1. ilmenite-type LiNbO3(0001), d_slab = 9.5 Å: r²SCAN+rVV10 surface formation energy 0.48 J m⁻²
2. SrGe2 (P-3m1), Ba substituting for Sr, 1 in 9: r²SCAN calculated energy of the lowest unoccupied state relative to the highest occupied state 0.000 eV
3. InGa3Al2N6 (P-4m2, #115), Sc incorporated on the In sublattice (Sc_{In}), on 1 of 4 sublattice sites: HSE calculated largest gap near EF 2.759 eV, calculated energy of the lowest unoccupied state relative to the highest occupied state 2.759 eV
4. Ti2TaN3 (P-3m1, #164), neutral N vacancy defect (Vac_{N}) (site 3 of 3), relative to the pure elements, supercell of 48 atoms: GGA-PBE (remark: doubtful: it includes the strain energy of another functional's geometry) formation enthalpy 1.81 eV
5. CaPd2Si2 (I4/mmm), neutral Pd vacancy, 25-atom cell, from the pure elements: PET-MAD-S 1.6 (machine-learned potential) formation enthalpy 2.13 eV
6. BaAl2Te4(100) (I422, #97), d_slab = 8.5 Å: rev-vdW-DF2 VBM depth below vacuum 5.50 eV
7. Sn2GeSi (P3m1, #156), P incorporated on the Si sublattice (P_{Si}) (next to 4 Sn), on 1 of 8 sublattice sites: LAK (remark: doubtful: it includes the strain energy of another functional's geometry) energy of substitution 0.20 eV
8. Ni3Sn-type Ti3In(0001), d_slab = 7.1 Å: GGA-PBEsol calculated bandgap energy 0.00 eV
9. HfZrTi2N4O2 (P1): SevenNet-l3i5 (machine-learned potential) Hill shear modulus 80.05 GPa, isotropic Young's modulus in the Voigt–Reuss–Hill (VRH) scheme 212.0 GPa, highest Gamma-point phonon wavenumber of the calculated cell 734.9 cm^-1, mixing enthalpy with respect to Cc ZrTiN2O and Cc HfTiN2O -0.309 meV per atom, Poisson's ratio from the Hill-averaged bulk and shear moduli 0.324, polycrystalline longitudinal sound velocity 6.936 km/s
10. Sc3InGa2N6 (Cm, #8): r²SCAN cell volume per atom 10.9 A^3/atom
11. Si3Ge(010) (Cc, #9), 6.7 Å slab, dangling bonds saturated with H: GGA-PBE slab thickness between the outermost non-H nuclei 4.616 angstrom, shortest distance between non-H atoms 2.317 angstrom
12. ThSb2(100) (P4/nmm, #129), d_slab = 10.9 Å: GGA-PBEsol surface formation energy 1.17 J m⁻²
13. HfZrZn, slab model of the (110) surface, ≈9 Å thick, Zn → Cd substitution at the outermost Zn sites: LDA electron work function 4.46 eV
14. BAlAsSb (Cm, #8): rVV10 near-Fermi-level density of states (DOS, window half-width ≈ 0.4 eV) 0.085 states/eV per atom
15. epsilon-In2S3: GGA-PBE (remark: doubtful) calculated largest gap near EF 0.650 eV, calculated energy of the lowest unoccupied state relative to the highest occupied state 0.650 eV [experiment: In2S3 (I41/amd): band gap = 2.1 eV]
16. Ga4AlSb5(11-20) (R3m, #160), d_slab = 4.3 Å: GGA-PBEsol calculated direct gap Eg,dir 1.281 eV [experiment: Al0.2Ga0.8Sb (alloy, F-43m): band gap = 0.94 eV (300 K, cast ingot, p-type 8.6e17 to 2.8e18 cm-3, optical)]
17. ZrTiSi2(100) (Pmn21, #31), d_slab = 5.5 Å: GGA-PBEsol average distance from each atom to its closest neighbor 2.484 angstrom, extent of the slab's atomic coordinates along the surface normal 3.884 angstrom, smallest interatomic separation 2.382 angstrom
18. CrCl3 (C2/m, #12), 2D sheet, 1 layer thick: LDA VBM depth below vacuum 6.48 eV
19. SiSn(11-20) (P3m1, #156), 8.5 Å slab, dangling bonds saturated with H: HSE06@PBE calculated direct gap Eg,dir 1.774 eV
20. As (Cmce), sheet, 1 layer: PBE+D3(BJ) energy of cleavage 0.63 J m⁻²
21. Al4As2S3 (P-6m2, #187): PET-OMAD-S (machine-learned potential) enthalpy of formation -0.50 eV per atom
22. PtCu6(100) (C2/m, #12), d_slab = 8.6 Å: GGA-PBEsol electron work function 4.68 eV
23. alpha-Al2O3 (R-3c, #167): GGA-PBEsol a-axis lattice constant 4.775 angstrom, unit-cell parameter c 13.01 angstrom [experiment: a = 4.758, c = 12.991 Å (α)]
24. W2Mo3(100) (C2/m, #12), d_slab = 19.4 Å: WC (remark: doubtful: it includes the strain energy of another functional's geometry) surface formation energy 3.29 J m⁻²